Simulation summary

amorphous HfO2 with 6.7 F per nm², surface Hf atom (bonded to 3 O and 3 F, and to O of the adsorbate; 2.7 Å below the adsorbate-free surface's top heavy atom) beside intact adsorbed iPrOH, coverage 0.84 per nm² / PBEsol ΔSCF on r2SCAN+rVV10 geometries (remark: its lab check passed, but had no case like this; one small patch, and a learned potential made the glass; the surface is metastable, as it has a lower form; a bond of the surface opens; less sure for a transition metal in a compound) / ΔEB(Hf 4f7/2) relative to the substrate line: 0.59 eV